Computed values

Crystal	System	Method	In–O(leaving group) distance [Å]	Absolute value of the imaginary frequency [cm^-1]
third transition state of the In-O bond rupture mechanism in the wet etching of In2O3 by aqueous HF2⁻ (cluster model InCl2(H2O)-OIn(OH)2(H2O))	3 further explicit waters, etchant at 1 mol/L, a path on which the metal first binds the new group; at this point: 2 H transfers	B3LYP-D4/C-PCM	2.286	858